First-principles data

## Sc2GeO2 (I4/mmm)
r2SCAN+rVV10 results
least plasma energy over polarisations: 0.64 eV
ratio of the second-greatest to the greatest of the three principal plasma energies: 1
share of sunlight that a flat surface absorbs: 44 %
transmittance of daylight through a film 10 nm thick: 84 %
plasmonic quality −ε1/ε2 at 633 nm: 0.00
reflectance at 633 nm: 66 %

## ordered SiTe0.5Se0.5 (Pm), wavelength: 633, thickness: 10
PBEsol results
least plasma energy over polarisations: 1.66 eV
ratio of the second-greatest to the greatest of the three principal plasma energies: 0.80
reflectance at 633 nm: 78 %
plasmonic quality −ε1/ε2 at 633 nm: 0.80
lightness L*: 89
redness a*: -1

## Sc3Co2Ge3 (Cmcm), wavelength: 633, thickness: 10
PBEsol results
least plasma energy over polarisations: 1.85 eV
ratio of the second-greatest to the greatest of the three principal plasma energies: 0.70
reflectance at 633 nm: 50 %
plasmonic quality −ε1/ε2 at 633 nm: 0.00
lightness L*: 74
redness a*: 4

## NiPdTe (Pnma)
r2SCAN results
least plasma energy over polarisations: 3.18 eV
ratio of the second-greatest to the greatest of the three principal plasma energies: 0.73

## In3Se4 (R-3m), wavelength: 633, thickness: 10
r2SCAN results
least plasma energy over polarisations: 1.02 eV
ratio of the second-greatest to the greatest of the three principal plasma energies: 1
width of the clear window above the lowest plasmon: 0.00 eV
reflectance at 633 nm: 21 %
plasmonic quality −ε1/ε2 at 633 nm: 0.00
lightness L*: 58

## CaCu3Mn2Ru2O12 (Pn-3), wavelength: 633, thickness: 10
r2SCAN results
least plasma energy over polarisations: 1.68 eV
ratio of the second-greatest to the greatest of the three principal plasma energies: 1
reflectance at 633 nm: 33 %
plasmonic quality −ε1/ε2 at 633 nm: 0.00
lightness L*: 61
redness a*: 2

## Hf3O (R-3c), wavelength: 555, thickness: 200
PBEsol results
least plasma energy over polarisations: 1.77 eV
ratio of the second-greatest to the greatest of the three principal plasma energies: 0.63
reflectance at 555 nm: 50 %
plasmonic quality −ε1/ε2 at 555 nm: 0.00
lightness L*: 76.2
redness a*: -1

## NdAuGa3 (I4mm), wavelength: 300, thickness: 10
PBEsol results
least plasma energy over polarisations: 3.93 eV
ratio of the second-greatest to the greatest of the three principal plasma energies: 1
reflectance at 300 nm: 62 %
plasmonic quality −ε1/ε2 at 300 nm: 0.71
lightness L*: 83
redness a*: 0.00

## Sc7Ga2Te2 (Imm2), wavelength: 633, thickness: 10
PBEsol results
least plasma energy over polarisations: 1.20 eV
ratio of the second-greatest to the greatest of the three principal plasma energies: 0.71
reflectance at 633 nm: 47 %
plasmonic quality −ε1/ε2 at 633 nm: 0.00
lightness L*: 73
redness a*: 2

## Hf4SiN3 (P63/mmc), wavelength: 532, thickness: 10
PBEsol results
least plasma energy over polarisations: 4.89 eV
ratio of the second-greatest to the greatest of the three principal plasma energies: 0.99
reflectance at 532 nm: 67 %
plasmonic quality −ε1/ε2 at 532 nm: 0.715
lightness L*: 86
redness a*: 0.00

## La5S7 (C2/m)
r2SCAN results
least plasma energy over polarisations: 0.87 eV
ratio of the second-greatest to the greatest of the three principal plasma energies: 0.50
share of sunlight that a flat surface absorbs: 79 %
transmittance of daylight through a film 10 nm thick: 85 %
plasmonic quality −ε1/ε2 at 633 nm: 0.00
reflectance at 633 nm: 17 %

## Zr5AlSn2 (I4/mcm), wavelength: 633, thickness: 10
PBEsol results
least plasma energy over polarisations: 1.84 eV
ratio of the second-greatest to the greatest of the three principal plasma energies: 0.58
reflectance at 633 nm: 48 %
plasmonic quality −ε1/ε2 at 633 nm: 0.00
lightness L*: 75
redness a*: 0.00

## Y4Sb3Te (Pmmm)
r2SCAN+rVV10 results
least plasma energy over polarisations: 3.50 eV
ratio of the second-greatest to the greatest of the three principal plasma energies: 0.99
share of sunlight that a flat surface absorbs: 63 %
transmittance of daylight through a film 10 nm thick: 39 %
plasmonic quality −ε1/ε2 at 633 nm: 0.00
reflectance at 633 nm: 34 %

## Tm3Sb (P42/n), wavelength: 633, thickness: 10
PBEsol results
least plasma energy over polarisations: 1.17 eV
ratio of the second-greatest to the greatest of the three principal plasma energies: 0.56
reflectance at 633 nm: 49 %
plasmonic quality −ε1/ε2 at 633 nm: 0.095
lightness L*: 73
redness a*: 2

## YCo2Ga3 (Cmcm), wavelength: 633, thickness: 10
r2SCAN results
least plasma energy over polarisations: 2.64 eV
ratio of the second-greatest to the greatest of the three principal plasma energies: 0.95
reflectance at 633 nm: 49 %
plasmonic quality −ε1/ε2 at 633 nm: 0.00
lightness L*: 74
redness a*: 1

## HfTe2 (P-3m1)
r2SCAN results
least plasma energy over polarisations: 0.79 eV
ratio of the second-greatest to the greatest of the three principal plasma energies: 1
share of sunlight that a flat surface absorbs: 56 %
transmittance of daylight through a film 10 nm thick: 50 %
plasmonic quality −ε1/ε2 at 633 nm: 0.33
reflectance at 633 nm: 54 %

## LaNbSi3 (P63/mmc), wavelength: 633, thickness: 10
PBEsol results
least plasma energy over polarisations: 2.85 eV
ratio of the second-greatest to the greatest of the three principal plasma energies: 0.83
reflectance at 633 nm: 50 %
plasmonic quality −ε1/ε2 at 633 nm: 0.00
lightness L*: 77
redness a*: 0.00

## Nd2Zn6Ge3 (P-62m), wavelength: 918, thickness: 10
r2SCAN results
least plasma energy over polarisations: 1.69 eV
ratio of the second-greatest to the greatest of the three principal plasma energies: 0.78
reflectance at 918 nm: 54 %
plasmonic quality −ε1/ε2 at 918 nm: 0.00
lightness L*: 82
redness a*: -2

## Ho3SnN (Pm-3m)
r2SCAN results
least plasma energy over polarisations: 4.39 eV
ratio of the second-greatest to the greatest of the three principal plasma energies: 1
share of sunlight that a flat surface absorbs: 50 %
transmittance of daylight through a film 10 nm thick: 46 %
plasmonic quality −ε1/ε2 at 633 nm: 0.05
reflectance at 633 nm: 45 %

## AuGeTe (Pmn21)
r2SCAN results
least plasma energy over polarisations: 1.66 eV
ratio of the second-greatest to the greatest of the three principal plasma energies: 0.74
share of sunlight that a flat surface absorbs: 50 %
transmittance of daylight through a film 10 nm thick: 18 %
plasmonic quality −ε1/ε2 at 633 nm: 0.00
reflectance at 633 nm: 51 %

## Ta3Se (P4/nmm), wavelength: 633, thickness: 10
r2SCAN results
least plasma energy over polarisations: 1.80 eV
ratio of the second-greatest to the greatest of the three principal plasma energies: 1
reflectance at 633 nm: 53 %
plasmonic quality −ε1/ε2 at 633 nm: 0.13
lightness L*: 74
redness a*: 2

## HfNbN (P4/nmm), wavelength: 555, thickness: 200
PBEsol results
least plasma energy over polarisations: 3.97 eV
ratio of the second-greatest to the greatest of the three principal plasma energies: 1
reflectance at 555 nm: 57 %
plasmonic quality −ε1/ε2 at 555 nm: 0.44
lightness L*: 79.7
redness a*: 1

## Cr5SiB2 (I4/mcm), wavelength: 350, thickness: 10
PBEsol results
least plasma energy over polarisations: 3.65 eV
ratio of the second-greatest to the greatest of the three principal plasma energies: 0.90
reflectance at 350 nm: 52 %
plasmonic quality −ε1/ε2 at 350 nm: 0.06
lightness L*: 77
redness a*: -1

## antiperovskite Er3InN
r2SCAN results
least plasma energy over polarisations: 3.33 eV
ratio of the second-greatest to the greatest of the three principal plasma energies: 1
share of sunlight that a flat surface absorbs: 52 %
transmittance of daylight through a film 200 nm thick: 0.00 %
plasmonic quality −ε1/ε2 at 555 nm: 0.00
reflectance at 555 nm: 54 %

## La2Bi2O7 (Fd-3m)
r2SCAN results
least plasma energy over polarisations: 1.65 eV
ratio of the second-greatest to the greatest of the three principal plasma energies: 1
share of sunlight that a flat surface absorbs: 80 %
transmittance of daylight through a film 10 nm thick: 83 %
plasmonic quality −ε1/ε2 at 633 nm: 0.00
reflectance at 633 nm: 16 %

## InNb3N4 (Pm-3m), wavelength: 800, thickness: 10
PBEsol results
least plasma energy over polarisations: 7.34 eV
ratio of the second-greatest to the greatest of the three principal plasma energies: 1
reflectance at 800 nm: 92 %
plasmonic quality −ε1/ε2 at 800 nm: 3.96
lightness L*: 89
redness a*: 0.00

## CsNd3Se4 (P63/mmc)
r2SCAN+rVV10 results
least plasma energy over polarisations: 1.05 eV
ratio of the second-greatest to the greatest of the three principal plasma energies: 1
share of sunlight that a flat surface absorbs: 54 %
transmittance of daylight through a film 10 nm thick: 91 %
plasmonic quality −ε1/ε2 at 633 nm: 0.00
reflectance at 633 nm: 23 %

## InSb2Te4 (R-3m), wavelength: 350, thickness: 10
r2SCAN+rVV10 results
least plasma energy over polarisations: 2.83 eV
ratio of the second-greatest to the greatest of the three principal plasma energies: 1
reflectance at 350 nm: 74 %
plasmonic quality −ε1/ε2 at 350 nm: 1.44
lightness L*: 83
redness a*: 0.00

## rock-salt HfN (Fm-3m)
r2SCAN results
least plasma energy over polarisations: 9.33 eV
ratio of the second-greatest to the greatest of the three principal plasma energies: 1
share of sunlight that a flat surface absorbs: 8 %
transmittance of daylight through a film 10 nm thick: 59 %
plasmonic quality −ε1/ε2 at 532 nm: 7.71
reflectance at 532 nm: 93 %

## PuRuB4 (Cmmm), wavelength: 633, thickness: 10
r2SCAN results
least plasma energy over polarisations: 1.30 eV
ratio of the second-greatest to the greatest of the three principal plasma energies: 1
reflectance at 633 nm: 46 %
plasmonic quality −ε1/ε2 at 633 nm: 0.00
lightness L*: 74
redness a*: -1

## In3S4 (P-43m)
r2SCAN+rVV10 results
least plasma energy over polarisations: 3.02 eV
ratio of the second-greatest to the greatest of the three principal plasma energies: 1
share of sunlight that a flat surface absorbs: 73 %
transmittance of daylight through a film 10 nm thick: 93 %
plasmonic quality −ε1/ε2 at 633 nm: 0.00
reflectance at 633 nm: 8 %

## Sc12Co5Al (Immm), wavelength: 633, thickness: 10
PBEsol results
least plasma energy over polarisations: 1.30 eV
ratio of the second-greatest to the greatest of the three principal plasma energies: 0.88
reflectance at 633 nm: 57 %
plasmonic quality −ε1/ε2 at 633 nm: 0.06
lightness L*: 80
redness a*: 0.00